First-principles data

clean 2×1-reconstructed Si(001) surface, gain peak (mostly the symmetric Si-H stretch of SiH2 bonded to two Si) in the infrared difference spectrum (after less before, reacting groups only, field normal to the surface, 20 cm-1 line width) of the step SiH2(g) → SiH2* (at the two atoms of one dimer (bare Si and bare Si)), 2.4 nm² cell by r2SCAN+rVV10 (remark: the product may have lower forms) -> harmonic vibrational frequency 2198 cm⁻¹